First-principles data

Calculations on tetragonal WSi2 [I4/mmm] with DFT-r2SCAN yield a width of the transparency window above the lowest plasmon of 0.47 eV, a width of the spectral range with hyperbolic behavior of 0.00 eV, a CIE 1976 a,b chroma of 6, a CIELAB lightness of 73.6, a redness (a*) of 0.00 and a b* of -6.
With DFT-r2SCAN, we obtain for orthorhombic Ti2CuSi4(010) [No. 63] a surface formation energy of 1.8 J m-2.
Calculations on triclinic magnesium metavanadate [No. 2] with DFT-r2SCAN yield a density of 3.66 g/cm3, an energy relative to competing phases of 17 meV atom⁻¹ and a cohesive energy per atom of 5.78 eV/atom.
With DFT-r2SCAN, we obtain for orthorhombic ZnBeO2 [No. 33] (temperature: 300) a maximum directional lattice thermal conductivity at room temperature from the Boltzmann transport equation with r2SCAN of 24.21 W m-1 K-1, a directionally averaged lattice thermal conductivity κl at room temperature for a monoisotopic composition (Peierls–Boltzmann equation, r2SCAN) of 24.16 W m-1 K-1, a four-phonon contribution to the total scattering rate of heat-carrying phonons at room temperature (BTE, r2SCAN) of 4.0 %, a phonon mean free path at 50% cumulative lattice thermal conductivity at room temperature (BTE, r2SCAN) of 193.1 nm, an a-axis lattice thermal conductivity at room temperature (r2SCAN, phonon BTE) of 20.71 W m-1 K-1 and a r2SCAN lattice thermal conductivity κL in the b direction at room temperature from the phonon Boltzmann equation of 24.02 W m-1 K-1.
Calculations on orthorhombic Cd2ZnS3 [No. 44] with DFT-r2SCAN yield an incompressibility of 66 GPa.
With r²SCAN+rVV10, we obtain for the (10-11) surface of LaGaGeH [P3m1] a surface formation energy of 0.6 J m-2.
With MPB, on r²SCAN with the gap of HSE06, we obtain for monoclinic Sr2TaN3 [No. 15] a short-wavelength limit of anomalous group-velocity dispersion in a waveguide of 697 nm.
Calculations on NaNd(CO3)2 [Pmc21] with DFT-HSE06 (remark: 4f levels left out) yield a calculated VBM–CBM gap of 6.7 eV.
Calculations on monoclinic CsSbSe2 [No. 14] with AMSET (on r²SCAN's bands) yield an electron drift mobility in the photodiode of 14.9 cm²/(V s) and a μp in the photodiode of 3.0 cm²/(V s).
With AMSET (r²SCAN's bands fitted to HSE06's, with spin-orbit coupling), we obtain for trigonal Mo2Te3Se [No. 156] an AMSET thermopower at n = 10¹⁹ cm⁻³ and T = 300 K of -359 μV/K and a polar optical phonon scattering rate of electrons in the pure crystal at room temperature of 3.7 per ps.
Calculations on tetragonal Zr5Co4Ni [No. 123] with DFT-r2SCAN yield a density of 7.56 g/cm3, an energy relative to competing phases of 32 meV atom⁻¹, a cohesive energy per atom of 5.51 eV/atom and a D(EF) of 0.73 per eV per atom.
With DFT-r2SCAN, we obtain for the (130) surface of CsYHgSe3 [Cmcm] a surface formation energy of 0.3 J m-2.
With DFT-r2SCAN, we obtain for CuAu-ordered GaAlAs2 [No. 115] a calculated direct band gap of 1.55 eV.
Calculations on cubic Ta3AlC [No. 221] with DFT-r2SCAN yield a density of 12.42 g/cm3, an energy relative to competing phases of 409 meV atom⁻¹, a cohesive energy per atom of 7.16 eV/atom and a D(EF) of 1.06 per eV per atom.
With DFT-r2SCAN, we obtain for CrThN2 [P4/nmm] a calculated VBM–CBM gap of 0.0 eV.
Calculations on Sc3IrZn2 [Cmmm] with DFT-r2SCAN yield an incompressibility of 105 GPa.
Calculations on monoclinic Sc3Te2Se2 [No. 12] with r²SCAN+rVV10 yield a net magnetic moment μ of 0.0 μ_B/atom.
With G0W0 from r²SCAN (with r²SCAN's spin-orbit coupling added), we obtain for orthorhombic indium orthovanadate [No. 63] a calculated minimum direct band gap (G0W0+SOC) of 5.54 eV and a lowest direct bandgap relative to the fundamental bandgap (one-shot GW with spin-orbit interaction) of 0.02 eV.
In experiments on Sr3Al2O6 (Pa-3), the band gap is 6.3 eV. With DFT-HSE06, we obtain for tetragonal tristrontium aluminate [No. 139] a calculated VBM–CBM gap of 3.7 eV.
As measured, TmN (Fm-3m) has a formation enthalpy of -334 kJ/mol (rock salt). With DFT-r2SCAN, we obtain for TmN [Fm-3m] a ΔEf of -2.1 eV/atom.
Calculations on rhombohedral HgSbAs [No. 160] with r²SCAN+rVV10 yield a ΔEf of 0.1 eV/atom.
With DFT-r2SCAN, we obtain for tetragonal Nb2Te [No. 129] a G of 28 GPa and a Young's modulus E of 71 GPa.
Calculations on Mn2GeO4 [Pnma] with r²SCAN+U yield a thermal-conductivity-weighted median phonon mean free path Λ50 at room temperature (Boltzmann transport, r2SCAN with Hubbard U) of 25.6 nm and a Γ_4ph/Γ_total of heat-carrying phonons at room temperature (r2SCAN+U, BTE) of 10.0 %.
With AMSET without the carriers' screening of phonons (r²SCAN's bands fitted to HSE06's, with spin-orbit coupling), we obtain for rhombohedral Bi2GeTe4 [No. 166] a polar optical phonon (POP) fraction of intrinsic electron scattering at 600 K of 95 %, an n-type power factor anisotropy at 600 K (AMSET, best-axis peak over worst-axis value at the same doping) of 3.4, an n-type PF_max at 600 K (AMSET, best axis) of 13.5 μW/(cm K²), an electrical conductivity σ calculated with AMSET for 10¹⁹ cm⁻³ electron doping at 600 K of 247 S/cm and an electron drift mobility μ computed using AMSET at a carrier density of 10¹⁹ cm⁻³ and 600 K of 115 cm²/(V s).
With Boltzmann equation in r²SCAN, we obtain for orthorhombic BeSnAsP [No. 24] (temperature: 300) an average κL (r2SCAN, 300 K) of 24.65 W m-1 K-1, a lattice contribution to the thermal conductivity along the least conducting axis at room temperature, calculated by solving the BTE with the r²SCAN functional of 22.89 W m-1 K-1, a ratio of maximum to minimum directional lattice thermal conductivity at room temperature from the Boltzmann transport equation with the r2SCAN functional of 1.12, an average frequency-normalised phonon linewidth at room temperature (Boltzmann transport, r2SCAN) of 0.37 % and a relative coherence contribution to the lattice thermal conductivity at room temperature (BTE, r2SCAN) of 0.16 %.
With DFT-r2SCAN, we obtain for rhombohedral PdTiF6(2-1-16) [No. 148] a surface formation energy of 0.6 J m-2.
Calculations on tetragonal BeAs2 [No. 98] with DFT-r2SCAN yield a ΔEf of 0.0 eV/atom.
Calculations on orthorhombic Sc3MgC4 [No. 71] (spin-orbit: if heavy) with isotropic Eliashberg theory in r²SCAN yield a Tc (isotropic Migdal–Eliashberg) of 0.1 K.
With DFT-r2SCAN, we obtain for rhombohedral FeZrF6 [No. 148] a net magnetic moment μ of 0.0 μ_B/atom.
With rev-vdW-DF2, we obtain for Mg2Ga2Se5 [P-3m1] a volume per atom of 24 A^3/atom.
With Boltzmann equation in the hybrid HSE06, with Zn's mass set to 24.3, we obtain for monoclinic ZnNiGe2O6 [No. 15] (temperature: 300, mass of: Zn, mass: 24.3) a mean frequency-normalised phonon broadening at room temperature from HSE06 Boltzmann transport with one element's atomic mass artificially changed of 1.77 %, an off-diagonal share of the phonon thermal conductivity at room temperature in an HSE06 BTE calculation with the mass of one atomic species changed of 6.39 %, a relative contribution of four-phonon processes to the scattering of heat-carrying modes at room temperature, from the HSE06 Boltzmann transport equation with the atomic mass of one element modified of 9.6 % and a 50% heat accumulation mean free path Λ50 at room temperature from the Boltzmann transport equation (HSE06, mass substitution on one element) of 42.5 nm.
With PBEsol, from the optical spectrum, we obtain for hexagonal Y10In3Bi3 [No. 189] (wavelength: 633, thickness: 10) an intraband plasma energy ħω_p of 1.55 eV.